[PET-OMAD-S (machine-learned potential)] TiSe2 (space group Pbcn), -2.4% biaxial strain in the (001) plane, other dimensions held (remark: without LO-TO splitting): highest optical phonon frequency at Γ = 324 1/cm